First-principles data

At the r2SCAN level, Co2Pd (P-3m1, No. 164) (remark: without LO-TO splitting) shows a top zone-centre optical mode of 287 cm^-1.
According to HSE06@PBE, CuPt-ordered InAlP2 (R3m, No. 160) has a calculated bandgap of 2.07 eV. Experiment gives Al0.5In0.5P (alloy, F-43m) a smallest direct gap of 2.61 eV (film, 6e+17 carriers per cm³, p-type cladding layer in laser structure, photoreflectance).
At the PBEsol level, Sn3SiC4 (P-43m) shows an orientationally averaged effective hole mass (harmonic average) of 0.523 m0.
According to PBEsol, Ru4Ge3Si (R3, No. 146) (remark: doubtful: the gap is so narrow that the bands may be crossed or inverted) has a calculated bandgap of 0.12 eV.
At the PBE+D3(BJ) level, 2H-WSe2 (P63/mmc) (-3.6% uniaxial strain along [0001]) shows a lowest optical-branch frequency at the BZ center (negative for an imaginary mode) of 33.80 cm^-1 and an average ε∞ of 14.00.
According to r2SCAN+D3(BJ), CrI2 (P2_1, No. 4) (under biaxial strain of +4.5% in the (010) plane, other dimensions fixed) has a magnetic moment per atom of 0.00 μ_B/atom.
According to r2SCAN+rVV10, 2H-MoTe2 (P6_3/mmc, No. 194) (-1% [11-20] uniaxial strain) has a strain energy of 1.055 meV atom⁻¹ and a uniaxial stress (+ tensile, − compressive) of -1.229 GPa.
According to PBEsol, MgHg2S2Se (P3m1, No. 156) (remark: without LO-TO splitting) has a top zone-centre optical mode of 310 cm^-1.